Within r2SCAN, alpha-quartz SiO₂ is found to have a thermal expansion contribution to the band gap temperature coefficient at room temperature of -0.04 meV/K, a ΔE_g from zero-point lattice expansion of -30 meV and a band gap shift at room temperature due to zero-point and thermal lattice expansion of -34 meV. wurtzite ZnSe [P6₃mc] was studied in r2SCAN, where its phonon-induced slope of E_g(T) at room temperature without thermal expansion equals -0.36 meV/K, its electron-phonon zero-point renormalization of the band gap (fixed lattice) equals -59 meV and its constant-volume vibrational band-gap renormalisation at room temperature equals -139 meV. Fe₃Al₂Si₃ [P1̄] was studied in r2SCAN, where its phonon-induced slope of E_g(T) at room temperature without thermal expansion equals -0.24 meV/K, its electron-phonon zero-point renormalization of the band gap (fixed lattice) equals -74 meV and its constant-volume vibrational band-gap renormalisation at room temperature equals -113 meV. cubic ZnIn2S4 [Fd-3m] was studied in r2SCAN, where its phonon-induced slope of E_g(T) at room temperature without thermal expansion equals -0.45 meV/K, its electron-phonon zero-point renormalization of the band gap (fixed lattice) equals -133 meV and its constant-volume vibrational band-gap renormalisation at room temperature equals -222 meV. ordered Cd₀.₂₅Zn₀.₇₅Te [P4̄3m] was studied in r2SCAN, where its thermal expansion contribution to the band gap temperature coefficient at room temperature equals -0.11 meV/K, its ΔE_g from zero-point lattice expansion equals -16 meV and its band gap shift at room temperature due to zero-point and thermal lattice expansion equals -38 meV. ordered Mg₀.₂Cd₀.₈O [I4̄] was studied in r2SCAN, where its phonon-induced slope of E_g(T) at room temperature without thermal expansion equals -0.37 meV/K, its electron-phonon zero-point renormalization of the band gap (fixed lattice) equals -164 meV and its constant-volume vibrational band-gap renormalisation at room temperature equals -235 meV. wurtzite BeO [P63mc] was studied in r2SCAN, where its thermal expansion contribution to the band gap temperature coefficient at room temperature equals -0.18 meV/K, its ΔE_g from zero-point lattice expansion equals -172 meV and its band gap shift at room temperature due to zero-point and thermal lattice expansion equals -191 meV. NaBa₃NbO₆ [R3̄c] was studied in r2SCAN, where its temperature derivative of the energy gap at room temperature equals -0.78 meV/K, its zero-point motion correction to the bandgap equals -541 meV, its band-gap renormalisation ΔE_g at room temperature equals -667 meV, its E_g(300 K) − E_g(0 K) equals -126 meV and its average ion-clamped dielectric constant equals 4.00.